First-principles data

Formula; Symmetry; System; Functional; Remark; Result
OH-covered a-SiO₂ with 4.1 OH nm⁻²; -; "reaction O-H* + O-AlMe2* → (O)2AlMe* + CH4 (later ligand exchange; following O-H* + AlMe3 → O-AlMe2* + CH4; the grafted Al is bonded to one O and one OH of the surface), lateral cell area of 1.45 nm²"; ωB97M-V//r2SCAN+rVV10; "not checked against measurements; one patch of a glass that a learned potential made"; "energy of reaction to the separated products -0.67 eV; reaction energy to the adsorbed products, before desorption -1.04 eV; desorption energy of the gaseous product 0.37 eV"
AsH3 adsorbed on amorphous Al2O3 with 7.2 OH per nm²; -; coverage 0.90 per nm², intact; r2SCAN+rVV10; "one small patch, and a learned potential made the glass; the surface is metastable, as it has a lower form"; "net Bader charge of the adsorbate 0.03 e; adsorption-induced change in vacuum level, ΔE_vac 0.04 eV"
reduced-density amorphous InGaZnO₄ (ρ = 4.75 g cm⁻³); -; O atom (bonded to 1 In, 1 Ga and 2 Zn at 1.84 to 2.30 Å), defect-free, melt-quenched sample 3; r2SCAN with semicore states; "such values missed their lab check; a learned potential made the glass; the sign means little, as η is near 1"; C_Q(¹⁷O) -1.57 MHz
ligand redistribution Ta(CH₃)₃Cl₂(g) + AlH₃(g) → TaH(CH₃)₂Cl₂(g) + AlH₂(CH₃)(g); -; -; transition-state theory with Eckart tunneling on ωB97M-V//ωB97X-D3(BJ); "not checked against measurements; one step's saddle wasn't found in DFT; overstated, as the saddle lies below the reactants"; "log10 k_HPL at 100 °C (k in cm³/molecule/s) -9.4; log10 k_HPL at 200 °C (k in cm³/molecule/s) -9.6; log10 k_HPL at 300 °C (k in cm³/molecule/s) -10.0; log10 k_HPL at 400 °C (k in cm³/molecule/s) -10.4"
NH₃-induced splitting of Si(OSiH₃)(OH)₂-OSiH₃ (SiO₂ model cluster) at its Si–O bond under aqueous conditions; -; 1 M etchant, 3 more waters treated explicitly, associative channel; ωB97M-V/C-PCM//B3LYP-D4; this method missed its lab check; "Gibbs energy of the third reaction intermediate (adduct) minus the summed Gibbs energies of the individual reactants at 25 °C 103.2 kJ mol⁻¹; ΔG(isolated reactants → Si–O cleavage TS4) at 25 °C 114.2 kJ mol⁻¹; ΔG of the product complex vs. separated reactants (25 °C) 62.0 kJ mol⁻¹"
HfSiO4; I41/amd; vacancy of O next to interstitial H, charge -3, C1 symmetry, local vibrational mode: the 2nd highest of 2; r²SCAN; -; harmonic vibrational frequency 1306 1/cm
180-degree domain wall lying in (100) in ferroelectric Pca21 HfO₂; -; model with retained tetragonal pattern and half-cell polar-layer offset, -2% biaxial strain perpendicular to the polarization axis; LDA on r2SCAN+rVV10 geometries; not checked against measurements; "domain wall formation energy per unit area 610.4 mJ/m²; Eb for whole-wall migration by one step, oxygen staying within its cation tetrahedron 2.7 mJ/m²"
amorphous In-Ga-Zn oxide (In:Ga:Zn = 1:1:4); -; "O atom (bonded to 1 Ga and 2 Zn; to 1 Ga and 3 Zn without the defect; 1.57 Å from the defect) at interstitial H (charge +1; as a hydroxyl; nearest metals Zn at 2.3 Å, Zn at 2.4 Å, Zn at 2.4 Å, In at 2.5 Å and Zn at 2.6 Å)"; r²SCAN; "not checked against measurements; a learned potential made the glass; includes a lasting rearrangement of the glass; without the cell's charged background, about 0.2 eV higher per unit of positive charge; with the core hole its sign may differ"; "O 1s BE shift (initial state only) vs. mean O BE of the defect-free film 0.02 eV; defect-induced initial-state shift in the O 1s binding energy of the same atom 0.25 eV"
AlN in the wurtzite structure with 2.08% of its cations and 2.08% of its nitrogen atoms removed to form compensating vacancies; -; Al₄₇N₄₇ cell at its equilibrium lattice parameters; r2SCAN+rVV10; -; "mean BEC of Al perpendicular to c 2.51 e; Z*33(Al), mean, with axis 3 along c 2.67 e; mean BEC of N perpendicular to c -2.51 e; Z*33(N), mean, with axis 3 along c -2.67 e"
interstitial O₂ in amorphous InGaZnO_x (In:Ga:Zn = 5:1:6); -; at a site beside a void where it rests at charge 0 as a triplet O2 molecule, with O bonded to In at 2.64 Å, and O bonded to Zn at 2.29 Å, Zn at 2.38 Å, Fermi level at the conduction band minimum, against O2 gas; HISS; "a learned potential made the glass; not checked against measurements, and a related check on crystals missed; without dispersion; one site in one model; includes a lasting rearrangement of the glass"; "formation energy of the defect in the -1 charge state 0.04 eV; formation energy of the defect in the -2 charge state -1.31 eV"
gas-phase reaction CoCp2 + NH3 → CoCp(NH2) + CpH; -; -; transition-state theory on r2SCAN-D4//PBE0-D3(BJ); "not checked against measurements; the saddle lies below the separated products; a ground state's spin is unsure; the products need a change of spin; the barrier from the reactants' complex may be much higher"; "log10 of the rate per molecule in s⁻¹ at a co-reactant partial pressure of 100 Pa and 200 °C -10.3; log10 of the rate per molecule in s⁻¹ at a co-reactant partial pressure of 100 Pa and 300 °C -8.0; log10 of the rate per molecule in s⁻¹ at a co-reactant partial pressure of 100 Pa and 400 °C -6.4"
BH2OC(CF3)(CHC(CF3)(O)) adsorbed on Ir(211); -; -; r2SCAN+rVV10//rev-vdW-DF2; "the same calculation in rev-vdW-DF2 missed its lab check on binding energies; a bond is so stretched that an adsorbate may be little more than its pieces; some starts fell apart, so it may be short-lived"; "ΔG_ads (harmonic approximation, 200 °C, 10 Pa) -2.06 eV; ΔG_ads (harmonic approximation, 300 °C, 10 Pa) -1.78 eV; ΔG_ads (harmonic approximation, 400 °C, 10 Pa) -1.49 eV"
amorphous 2:1:2 indium-gallium-zinc oxide; -; O atom (bonded to 3 In and 1 Zn at 2.05 to 2.28 Å), defect-free, melt-quenched sample 1; LAK on r2SCAN geometries; "such values missed their lab check; a learned potential made the glass"; C_Q(¹⁷O) 1.87 MHz
product adduct of the vapor-phase abstraction step NbF₅ + SiCl₃ → NbF₄ + SiCl₃F; -; S = 1/2; ωB97X-D3(BJ); -; "entropy with respect to the infinitely separated reactants (298 K, 1 bar) -136.2 J/(mol K); overall charge on the first reactant's atoms by Hirshfeld (stockholder) partitioning -0.26 e; summed atomic spin populations Σρ_spin of the reactant 1 fragment 1.00"
Ti(HBr)(NH)Br₃(a) → Ti(NH)Br₃(a) + HBr(a), TiN(100), N/Ti termination; -; -; rev-vdW-DF2; "freeing the products takes more than this barrier; a reactant or product has no intact minimum"; "Ti–Br distance in the transition state, breaking bond 4.01 Å; imaginary frequency of the transition state (magnitude, rigid slab) 13 1/cm; q_Bader(ads) at the TS -1.03 e; ΔE_ZPE‡ for the forward reaction -0.01 eV"
reaction AlH(N(CH3)2)2* → Al(N(CH3)2)2* + H* on Al-terminated γ-TiAl(110); -; -; harmonic transition-state theory on r2SCAN+rVV10//rev-vdW-DF2; "the same calculation in rev-vdW-DF2 missed its lab check on barriers; the slab's lower magnetic state isn't used"; "log₁₀ of the forward rate constant kf (s⁻¹) at 200 °C 11.4; log₁₀ of the forward rate constant kf (s⁻¹) at 300 °C 11.9; log₁₀ of the forward rate constant kf (s⁻¹) at 400 °C 12.2; base-10 logarithm of the per-site reverse rate constant in s⁻¹ at 300 °C and unit coverages 8.2; log10 γ at 300 °C, γ = reaction probability per gas-surface collision 0.0"
InP; -; Cd_In; r2SCAN+rVV10 with HSE06 band edges; this method missed its lab check; "max. stable charge state q 0.00 e; minimum stable charge q_min -1 e"
N dangling bond (back-bonded to two Si atoms) with added H near the Si₃N₄/Si(001) interface; -; at a depth of 0.1 Å in the Si from interface 2; r²SCAN; "one site in one model; shallow levels aren't counted; a lower structure may be missing"; stable charge state throughout the Si band gap 0.00 e
pristine Cu(111); -; "reaction [C4H9S]* + Hf(NMe2)4 → NMe2* + [C4H9S]Hf(NMe2)3* (Hf(NMe2)4 = tetrakis(dimethylamido)hafnium) at a full inhibitor layer of diethyl sulfide (bound by Et2S → C4H9S* + ½ H2; 2.7 per nm²), A = 1.48 nm², P = 10 Pa"; transition-state theory on r2SCAN+rVV10; "not checked against measurements; with estimated vibrations"; "log10 of the pre-exponential factor for the reaction from the adsorbed state in s⁻¹ at 250 °C 9.9; log10 k_fwd (k_fwd in s⁻¹, adsorbed reactant) at 250 °C -8.8"
decomposition of adsorbed SiBrI₂ to adsorbed SiBrI and adsorbed I on the silicon-terminated (101̄1) face of hexagonal MoSi₂; -; -; rev-vdW-DF2; the surface itself rearranges; "Si–I distance in the transition state, breaking bond 3.04 Å; imaginary frequency of the transition state (magnitude, rigid slab) 101 1/cm; q_Bader(ads) at the TS -0.39 e; ΔE_ZPE‡ for the forward reaction -0.01 eV"
amorphous Si3N4 with 4.3 NH2 and 4.3 NH per nm²; -; "C atom (bonded to 3 H and N; C-N 1.46 Å) of intact adsorbed Hf(NMe2)4, coverage 0.86 per nm²"; HSE06 ΔSCF on r2SCAN+rVV10 geometries; "its lab check passed, but had no case like this; one small patch, and a learned potential made the glass; the surface is metastable, as it has a lower form; a bond of the surface opens"; C 1s core-level binding energy (CLBE, from the surface's pre-adsorption vacuum level, aligned to one measured peak) 289.27 eV
the gas-phase dissociative electron attachment e⁻ + SiMe2(NHtBu) → SiMe2 + NHtBu⁻; -; -; r2SCAN-D4//ωB97X-D3(BJ); not checked against measurements; 0 K thermochemical threshold energy 2.65 eV
pair of neutral Rb and Pb atoms in vacuum; -; state: lowest found, energy reference: free atoms; scalar-relativistic PBE0; "not checked against measurements; lacks spin-orbit coupling, which matters here"; "interaction energy at a separation of 1.8 Å 14.58 eV; interaction energy at a separation of 2 Å 7.325 eV; interaction energy at a separation of 2.2 Å 3.614 eV; interaction energy at a separation of 2.4 Å 1.491 eV; interaction energy at a separation of 2.6 Å 0.120 eV; interaction energy at a separation of 2.8 Å -0.649 eV"
step in which adsorbed CH₂C(O)CHC(C)O and adsorbed O react to give adsorbed CHC(O)CHC(C)O and adsorbed OH on Rh(211); -; -; optB88-vdW//rev-vdW-DF2; not checked against measurements; surface reaction energy ΔE, each adsorbate in its own cell 0.16 eV